α-quartz silicon(IV) oxide in No. 154, S-Al pair (S_O–Al_Si), energetically preferred configuration in each charge state / DFT (r2SCAN) (remark: the supercell may bias an open shell's anisotropy; not checked against measurements) / P_min (q = 0), lowest principal value of the elastic dipole tensor P_ij (P > 0 for expansion) 1.6 eV / middle principal value of the elastic dipole tensor P_ij at q = 0 (positive = expands the crystal) 4.9 eV / elastic dipole tensor, max. principal value (q = 0, > 0 for expansion) 8.9 eV
nitrogen interstitial close to the SiO₂/Si₃N₄ interface, 1.2 Å from interface 1 in a-SiO₂, bonded to 1 N for q = +3 and to 3 Si for q = -3 / DFT (r2SCAN) (remark: one site in one model; includes a wider rearrangement of the stack; the defect moves or rebonds away from this site; not converged with the cell's size; its depth differs with its charge; the same calculation in HSE06 missed its lab check) / effective U for charge state -2 -1.48 eV
Br-substituted rutile TiO₂(110) (initially bare, 5.2 O/nm² replaced, 2 Br per O), in-plane supercell area: 1.15 nm2 / r2SCAN+rVV10 (remark: a rebuilt layer, which a real surface needn't reach; from a provisional projection; sensitive to the slab's thickness) / pre-modification ⟨ICOHP(Ti–O)⟩ over unbroken backbonds of outward-displaced surface Ti coordinated by 4 added Br -4.78 eV / mean ICOHP of unbroken Ti–O backbonds after surface modification (lifted surface Ti bound to 4 added Br) -4.64 eV
diamond cubic elemental silicon, S-Pt pair (S_Si–Pt_Si), charge -1, spin 1/2, about Cs symmetry, nucleus: Pt with 4 Si at 2.35 to 2.79 Å and 1 S at 2.40 Å, part of the defect and with the most spin / DD-PBE0 on HSE06 geometries (remark: transition-metal guests' couplings missed their lab check; this charge is never the stable one; much of the isotropic part may be the PAW potential's error; the orbital term is left out, and may be large) / isotropic ¹⁹⁵Pt hyperfine coupling constant A_iso -193 MHz
inward diffusion of F at the Si-terminated tetragonal MoSi2(112) surface, the most weakly bound atom of an adsorbed layer of 9.7 F atoms/nm² (8 per cell), with the others left on the surface, from its most stable site up to 2.15 Å deep to that 2.15 to 4.3 Å deep / r2SCAN+rVV10 on rescaled rev-vdW-DF2 geometries (remark: not checked against measurements; a whole plane shifted sideways, so it may depend on the slab's size; a lower route may have been missed) / overall energy barrier without zero-point correction 1.34 eV
Zn₂SnO₄ (P₄₁₂₂) doped to 3.1×10²¹ cm⁻³ with Sb on the Sn sublattice (25% of sites), neutral dopants in a periodic supercell, undoped r2SCAN lattice parameters, without SOC / HSE06 on r2SCAN geometries (remark: this method missed its lab check) / calculated shift in band-gap energy when the undoped host is given as many electrons, balanced by a uniform positive background charge -0.291 eV / shift of the absorption edge to higher energy in the dopant-free host with the same number of extra electrons in jellium 1.766 eV / Drude effective mass of the pure host with as many conduction electrons on a homogeneous positive background 0.539 m_e / Drude plasma frequency of the pristine host with the same electron concentration and a uniform compensating background 2.81 eV
gas-phase dissociative ionization e⁻ + GeMe3(NSi2H6) → GeMe2(NSi2H6)⁺ + CH3 + 2 e⁻ / CCSD(T)//ωB97X-D3(BJ) (remark: not checked against measurements) / E_th (thermochemical, 0 K) 9.54 eV
BP (F-43m) with Sn on 1.56% of the B sites (6.7×10²⁰ cm⁻³), periodic array of neutral dopants, at the undoped r2SCAN lattice / DFT (r2SCAN) (remark: not checked against measurements) / change in the Fermi level's height above the CBM on including SOC (rigid bands of the undoped host filled with as many electrons) 0.000 eV
encounter complex for gas-phase conversion of BBr(CH₃)₂ and Al(CH₃)₃ into B(CH₃)₃ and Al(CH₃)₂Br by ligand exchange, 2S+1 = 1 / ωB97X-D3(BJ) / Al-Br bond distance (bond that forms during the reaction) 2.74 Å / Mayer bond order of the Al–Br bond formed in the reaction 0.27
interstitial H near the interface of pseudomorphic Ge on Si(001), bonded to 2 Si (charge +1) or 1 Si (charge -1), 6.8 Å into Si from interface 1 / DFT (r2SCAN) (remark: one site in one model; the same calculation in HSE06 missed its lab check) / effective U for charge state 0 -0.15 eV
InGaZnO₄ in a low-density amorphous state at 4.75 g/cm³, Zn atom (bonded to 4 O; 3.73 Å from the defect) at interstitial H (charge +1; as a hydroxyl; nearest metals Ga at 2.4 Å, Zn at 2.6 Å, In at 2.7 Å, Ga at 3.2 Å and Zn at 3.3 Å) / LAK on r2SCAN geometries (remark: such values missed their lab check; a learned potential made the glass; includes a lasting rearrangement of the glass) / ⁶⁷Zn quadrupole coupling constant (C_Q) -14.1 MHz
clean GaAs(110), neutral O atom on As's site, 1.35 nm² cell / r2SCAN+rVV10 (remark: includes a rearrangement of the surface; the dopant has lost some of that site's bonds) / average O–host bond length for O in the second atomic layer 1.96 Å
4H-carborundum in No. 186, substitutional vanadium impurity at the Si site complexed with a Si-on-C antisite, 4H polytype, charge -1, spin 1, on the quasi-cubic site of C and the quasi-cubic site of Si, about C3v symmetry, nucleus: V with 4 C at 2.00 to 2.42 Å and 4 Si at 2.28 to 2.65 Å, part of the defect and with the most spin / hybrid DFT (HSE06) (remark: not checked against measurements) / ⁵¹V quadrupolar coupling constant 3.56 MHz / EFG asymmetry parameter η 0.00
slab model of the orthorhombic Pca21 Hf₀.₅Zr₀.₅O₂ (001) surface (free-standing, 6 cation layers), polar axis c, Hf and Zr in alternate planes, with 1 × (O replaced by NH) on each face per 26 Å² cell, faces named by its polarization as cut / r2SCAN on r2SCAN+rVV10 geometries (remark: not checked against measurements; the film left that phase as it relaxed, and what it became depends on the search; rough, as the bare film leaves this phase) / substitution energy relative to the clean slab, per O replaced by NH, with NH₃ as reactant and H₂O as by-product (negative if exothermic) 1.165 eV
HI* → H* + I* on CO-precovered Ru(0001) (9.8 CO/nm²), periodic surface cell of 1.02 square nanometres / r2SCAN+rVV10//rev-vdW-DF2 (remark: the same calculation in rev-vdW-DF2 missed its lab check on clean surfaces' barriers; the saddle is mainly another motion than the bond's breaking) / activation energy from the adsorbed reactant 0.05 eV / E_TS − E(separately adsorbed products) 1.87 eV
the aqueous equilibrium [Sn(SO4)(OH)2(H2O)3] + HSO4⁻ + H⁺ ⇌ [Sn(HSO4)(SO4)(OH)(H2O)3] + H2O, ligand, in any protonation state: sulfate / LC-ωPBE-D3(BJ)/SMD//B3LYP-D4 with no outer waters and a literature proton hydration energy (remark: not checked against measurements, and ωB97M-V/SMD's mean absolute error on binding constants is 9.3 log units) / log K_eq at 25 °C -1.5